Task: estimate the AM05 result for the (110) surface plane of Au$_{4}$Ni (space group I4/m) (8.9-Å-thick slab).
Answer: electron work function 5.04 eV

Task: estimate the DFT (PBEsol) result for a thin (101)-oriented layer of RhNb (thickness ≈ 11 Å, V substituted for the outermost Nb) (remark: doubtful: the cells may differ in a second way, such as a distortion that only some of them made, so their differences needn't come from the stated change).
Answer: electron work function 4.54 eV

Q: What does HSE06 hybrid DFT give for the (001) surface plane of Zn$_{2}$Ti$_{3}$O (space group P4$_{1}$32) (6.7-Å-thick slab)?
A: The electron work function is 3.70 eV.

Q: What does HSE06 hybrid DFT give for the (010) surface plane of ZnSc$_{6}$Se$_{5}$ (space group C2/m) (11.4-Å-thick slab)?
A: The electron work function is 2.81 eV.

Q: What does r2SCAN+D3(BJ) give for a sheet of Ni5AlSe2 (space group I4/mmm) (3 layers)?
A: The electron work function is 4.91 eV.

Q: What does r2SCAN meta-GGA give for the (110) surface of TiVAl2 (space group P4/mmm) (5.8 Å film) (remark: doubtful)?
A: The electron work function is 4.22 eV.

Q: What does DFT (PBEsol) give for a thin (10-10)-oriented layer of AgZr$_{2}$Sc$_{6}$ (roughly 15 angstroms thick, using the ordered phase's crystallographic axes, outermost scandium atoms replaced by lutetium)?
A: The electron work function is 3.62 eV.

Q: What does r2SCAN meta-GGA give for the (010) surface plane of Sn$_{2}$InAg$_{3}$ (space group Cmcm) (12.8-Å-thick slab)?
A: The electron work function is 4.32 eV.

Task: estimate the DFT (PBEsol) result for the (110) surface plane of ordered Hf$_{0.5}$Ti$_{0.5}$Ag (space group P4mm) (4.7-Å-thick slab).
Answer: electron work function 4.17 eV

Task: estimate the HSE06 hybrid DFT result for the Sb$_\text{Se}$ defect (site 4 of 6) in a sheet of ordered Hf$_{0.8}$Zr$_{0.2}$S$_{0.8}$Se$_{1.2}$ (16.7% Sb doping) (remark: doubtful).
Answer: electron work function 5.72 eV

Q: What does DFT (PBEsol) give for a thin (11-20)-oriented layer of Al$_{2}$AgAu$_{2}$Sr (thickness ≈ 9 Å, Mg substituted for the outermost Ag)?
A: The electron work function is 3.87 eV.

Q: What does HSE12s give for the (100) surface plane of Pd$_{6}$Pt$_{2}$Nb (space group C2/m) (11.1-Å-thick slab)?
A: The electron work function is 4.75 eV.

Q: What does r2SCAN meta-GGA give for the (110) surface plane of Ti$_{3}$S (space group Cmcm) (9.4-Å-thick slab)?
A: The electron work function is 3.29 eV.

Q: What does SOGGA give for a thin (100)-oriented layer of AlPtCa (thickness ≈ 7 Å, Si substituted for the outermost Al)?
A: The electron work function is 4.05 eV.

Task: estimate the r2SCAN meta-GGA result for the (100) surface plane of Tl$_{2}$PdNaF$_{6}$ (space group I4/mmm) (5.9-Å-thick slab).
Answer: electron work function 5.39 eV

Task: estimate the HSE06 hybrid DFT result for a thin (001)-oriented layer of CuNi (film thickness ~12 Å) (remark: doubtful).
Answer: electron work function 4.12 eV

Q: What does r2SCAN meta-GGA give for the (010) surface of Y2RhSi2 (space group C2/m) (8.3 Å film)?
A: The electron work function is 3.78 eV.

Task: estimate the optB88-vdW result for the (101) surface plane of Ag$_{4}$PdCa$_{5}$ (space group P4/mmm) (14.1-Å-thick slab).
Answer: electron work function 3.28 eV

Task: estimate the HSE12s result for the (010) surface plane of PdRu$_{3}$Zr$_{2}$Si$_{3}$ (space group Amm2) (21.7-Å-thick slab).
Answer: electron work function 3.73 eV

Task: estimate the r2SCAN+SOC result for the (10-10) surface plane of RhTiAs (space group P-62m) (5.6-Å-thick slab).
Answer: electron work function 4.11 eV

Q: What does TASK give for a thin (100)-oriented layer of Sn$_{6}$Au$_{2}$Pd (roughly 10 angstroms thick, using the ordered phase's crystallographic axes)?
A: The electron work function is 4.21 eV.

Task: estimate the DFT-LDA result for the (110) surface plane of AgCaSr (space group C2/m) (12.1-Å-thick slab).
Answer: electron work function 1.65 eV

Task: estimate the HSE06 hybrid DFT result for a (0001) film of TaNi3 (about 13 Å thick, with Fe for the outermost Ni) (remark: doubtful: the result may owe much to the strain of another method's geometry).
Answer: electron work function 5.15 eV

Task: estimate the DFT-LDA result for a thin (10-10)-oriented layer of AlCu$_{2}$Ba (roughly 7 angstroms thick, using the ordered phase's crystallographic axes, outermost copper atoms replaced by cobalt).
Answer: electron work function 3.35 eV

Task: estimate the HSE06 hybrid DFT result for the (0001) surface of RhAl3 (space group P63/mmc) (7.7 Å film).
Answer: electron work function 3.56 eV

Task: estimate the AM05 result for the (001) surface plane of WV (space group Fd-3m) (12.2-Å-thick slab).
Answer: electron work function 3.11 eV

Task: estimate the HISS result for the (11-20) surface plane of InTi$_{4}$GeC$_{2}$ (space group P-6m2) (6.2-Å-thick slab).
Answer: electron work function 3.33 eV

Task: estimate the HSE06 hybrid DFT result for a thin (100)-oriented layer of InAu$_{2}$Ni (film thickness ca. 8 Å, Miller indices {110} in the underlying tetragonal lattice, Sn substitution at the outermost In positions).
Answer: electron work function 4.74 eV

Task: estimate the DFT (PBEsol) result for the (010) surface plane of Cu$_{5}$Pt$_{7}$ (space group C2/m) (8.1-Å-thick slab).
Answer: electron work function 5.12 eV

Q: What does HSE06 hybrid DFT give for the (10-10) surface plane of RhTiP (space group P-62m) (21.5-Å-thick slab)?
A: The electron work function is 3.67 eV.

Task: estimate the DFT (PBEsol) result for a thin (110)-oriented layer of Al$_{2}$CoFe (film thickness ~8 Å).
Answer: electron work function 4.84 eV

Task: estimate the HSE06 hybrid DFT result for the (010) surface plane of AlWO$_{4}$ (space group Cmmm) (13.3-Å-thick slab) (remark: doubtful).
Answer: electron work function 5.32 eV